1. loss of Br⁻ from NF2Br on gas-phase electron attachment to leave neutral NF2: B2GP-PLYP-D3(BJ)//ωB97X-D3(BJ) (remark: not checked against measurements) Eth (thermochemical, 0 K) -2.35 eV
2. scission of SiF4* into SiF3* and F* on the (011) face of IrSi terminated by Si (axes b < a < c): r2SCAN+rVV10//rev-vdW-DF2 (remark: the same calculation in rev-vdW-DF2 missed its lab check) energy barrier for the surface reaction from the adsorbed initial state 0.52 eV, TS energy vs. gas-phase reactant 0.19 eV
3. non-crystalline Ga-Zn oxide of metal composition Ga:Zn = 1:1, O atom (bonded to 1 Ga and 2 Zn; 3.38 Å from the defect) at an O vacancy holding one H (charge -1; as H on metal; the missing O was bonded to 2 Ga and 1 Zn; nearest metals Ga at 1.9 Å, Zn at 1.9 Å, Ga at 2.4 Å, Zn at 3.2 Å and Ga at 3.3 Å): HSE06 on r2SCAN geometries (remark: such values missed their lab check; a learned potential made the glass; metals trap two of the electrons, and in HSE06 such forms are almost never as stable as charge +1) oxygen-17 quadrupolar coupling C_Q 5.66 MHz
4. an adlayer of SiH on Ni-terminated δ-Ni2Si(100) (axes b < a < c), 1.05 nm² cell: rev-vdW-DF2 work function at an adsorbate density of 1.0 nm⁻² 4.90 eV, average Bader charge per adsorbate at a coverage of 1.0 nm⁻² 0.31 e, work function at an adsorbate density of 7.6 nm⁻² 4.87 eV, average Bader charge per adsorbate at a coverage of 7.6 nm⁻² 0.25 e, work function at an adsorbate density of 9.6 nm⁻² 4.53 eV, average Bader charge per adsorbate at a coverage of 9.6 nm⁻² 0.27 e